1. N dangling bond (back-bonded to two Si) near the nitrided SiO$_2$/Si(001) interface, 1.9 Å into the amorphous SiO2 from interface 2, total charge 0, reaction: N-H + H′2 → N-H′ + HH′: DFT-HSE06 (remark: one path at one site in one model; this method missed its lab check) forward barrier 3.60 eV, reverse barrier 3.60 eV, reaction energy (final less initial state) 0.00 eV